orthorhombic CdCo₆Si₃Zn₂ [Cmmm] | TM | DOS within ~0.4 eV of EF 0.544 states/eV per atom
thiospinel FeRh₂S₄ | DFT-PBEsol | DOS within ~0.4 eV of EF 0.565 states/eV per atom
A15 Mo₃Pt, Al_{Pt}, 1 out of 8 | DFT-r2SCAN | DOS within ~0.4 eV of EF 0.901 states/eV per atom
tetragonal Ge₂LaRh₄ [P4₂/mnm] | BEEF-vdW | DOS within ~0.4 eV of EF 0.724 states/eV per atom
monoclinic ordered YNiAl₁.₅Ga₀.₅ [Cm] | DFT-HSE06 | DOS within ~0.4 eV of EF 0.342 states/eV per atom | shear modulus (VRH average) 60.90 GPa | E_VRH 150.9 GPa | max. Γ phonon freq. (computed cell) 354.9 cm-1 | mixing energy relative to YNiGa₂ and YNiAl₂ in the Cmcm structure -1.490 meV atom⁻¹ | polycrystalline Poisson's ratio ν (Hill average) 0.239
Y4SnC2Bi [P-6m2] | HSEsol | DOS within ~0.4 eV of EF 0.259 states/eV per atom
orthorhombic MoNbSe₈Ta₂ [Imm2], P_{Se} (site 4 of 4), 1 out of 16 | r²SCAN+D3(BJ) (remark: doubtful: the cells may differ in a second way, such as a distortion that only some of them made, so their differences needn't come from the stated change) | DOS within ~0.4 eV of EF 0.502 states/eV per atom
cubic AuSnZr₆ [Pm3̄], Bi_{Sn}, 1 out of 4 | HSE12 | DOS within ~0.4 eV of EF 0.522 states/eV per atom
tetragonal Ag₇Al [P4/mmm] | DFT-HSE06 (remark: doubtful) | DOS within ~0.4 eV of EF 0.257 states/eV per atom
tetragonal Al₂Co [P4/mmm], Cd_{Al}, 1 out of 16 | r²SCAN+SOC | DOS within ~0.4 eV of EF 0.392 states/eV per atom
monoclinic Ba₅Ca₅Sr₂ [C2/m] | DFT-PBEsol | DOS within ~0.4 eV of EF 1.400 states/eV per atom
tetragonal Al₄Cr₃ [I4/mmm] | rVV10 | DOS within ~0.4 eV of EF 0.551 states/eV per atom | spin polarization around the Fermi energy -5.74 % | max. atomic spin moment ms 1.898 Bohr magnetons